Computed values

Compound, Space group, Case, Theory, Remark, Result
orthorhombic boron nitride, Fmm2, shear strain of +5.4% between the [001] and [010] directions, LDA, -, lowest optical phonon at the zone centre (negative if imaginary) 729.9 cm⁻¹
hexagonal V2Cu3Ir3, P-6m2, -, PET-MAD-S 1.6 (machine-learned potential), without LO-TO splitting, highest zone-center phonon frequency 284 cm-1
tetragonal AuGaS2, I-42d, same cell size and shape as AgGaS2, BEEF-vdW, -, lowest optical phonon at the zone centre (negative if imaginary) -52.48 cm⁻¹
tetragonal BaMgZnGa2, I-4m2, +1% [110] uniaxial strain, r2SCAN+D3(BJ), -, volume 23.3 Å³/atom
orthorhombic Cs2Ag2HfS4, C222, -, PBEsol, -, formation energy -1.09 eV/atom
rhombohedral Sr3Be3Sb2AsH3, R3, -, PBEsol, -, mean electronic relative permittivity 9.649; long-wavelength refractive index (mean over directions) 3.106
rhombohedral CaAu2Al, R-3m, -, HSE06, doubtful: it includes the strain energy of another functional's geometry, formation energy -0.62 eV/atom
rhombohedral In3Ti3AlAs7, R3m, -, PBEsol, -, volume 23.9 Å³/atom
Ag5InF8, C2/m, -, PET-MAD-S 1.6 (machine-learned potential), -, shear modulus (Hill average) 7.00 GPa; Young's modulus (Hill average) 20.06 GPa; Poisson's ratio (Hill average) 0.434; longitudinal speed of sound in a polycrystal 3.122 km/s; transverse speed of sound in a polycrystal 1.067 km/s; elastic Debye temperature 144.7 K
trigonal SiSbH, P3m1, -, PBEsol+D3(BJ), doubtful: it relaxed to a cell whose proportions differ from the given one's by over 8%, mean electron effective mass 0.23 m_e
trigonal ordered Sn0.5Ge1.5C, P3m1, at 7.5 gigapascals, HSE06, -, lowest optical phonon at the zone centre (negative if imaginary) 56.74 cm⁻¹
monoclinic Sc2NbVO7, Cm, -, HSE06, -, calculated band gap 3.03 eV
orthorhombic TaRuN2, Pmm2, -, MACE-MPA-0 (machine-learned potential), doubtful: it relaxed to a cell whose proportions differ from the given one's by over 8%, formation energy -0.35 eV/atom
monoclinic ordered La3PSe1.5S0.5, C2, -, r²SCAN, -, formation energy -2.20 eV/atom
tetragonal LiMg2NS, P4/mmm, -, HSE06+BSE, -, median energy of the optical transitions 5.472 eV
tetragonal Fe2Ni3Pd, P4/mmm, -, HSE06, doubtful: it relaxed to a cell whose proportions differ from the given one's by over 8%, density of states within about 0.2 eV of the Fermi level 0.362 states/eV per atom; spin polarisation near the Fermi level -43.62 %; largest spin moment on one atom 3.450 μB
ZrNi2As2, P-3m1, -, PET-OMat-S (machine-learned potential), -, elastic constant C44 19.84 GPa; Poisson's ratio (Hill average) 0.393; longitudinal speed of sound in a polycrystal 4.907 km/s; transverse speed of sound in a polycrystal 2.063 km/s; elastic Debye temperature 273.8 K
rhombohedral Cu3NbSeTe3, R3m, -, MS2, -, formation energy -0.32 eV/atom
tetragonal TiZr5N6, P4/mmm, -, HSE06, -, density of states within about 0.4 eV of the Fermi level 0.298 states/eV per atom
orthorhombic RbAgH2I4, I222, -, r2SCAN+D3(BJ), -, mean electron effective mass 0.34 m_e
hexagonal WNb2C2Si, P6_3/mmc, -, SCAN+rVV10, -, density of states within about 0.4 eV of the Fermi level 0.517 states/eV per atom
Rh3Ru, Pm-3m, -, GW (G₀W₀@PBEsol), -, calculated band gap 0.00 eV
trigonal AgIr2Sn2, P-3m1, -, vdW-DF2, -, volume 21.9 Å³/atom
PdPbF6, R-3, -, PBEsol, -, formation energy -1.73 eV/atom
tetragonal CuPdNi2Ge2, P4mm, -, r²SCAN, -, volume 13.4 Å³/atom
trigonal W5MoN6, P3m1, -, r²SCAN, -, volume 11.7 Å³/atom
orthorhombic WPdPt, Cmcm, -, HSE06, -, lowest optical phonon at the zone centre (negative if imaginary) 83.95 cm⁻¹
tetragonal Ni6AlAs, P4/mmm, -, r²SCAN, -, volume 11.0 Å³/atom
cubic LiTaPtCd, F-43m, -, mTASK, -, mean electron effective mass 0.68 m_e
Ca2ZnO2ClBr, I4mm, on the lattice of Sr2ZnO2ClBr, GAM, without LO-TO splitting, highest zone-center phonon frequency 488 cm-1
orthorhombic ZrCu2Ni2Ga, Imm2, biaxially strained by -0.5% in the (001) plane, r²SCAN, without LO-TO splitting, highest zone-center phonon frequency 370 cm-1
HfNbCN, P-6m2, -, PBEsol, -, phonon-limited resistivity at 300 K 28.0 μΩ cm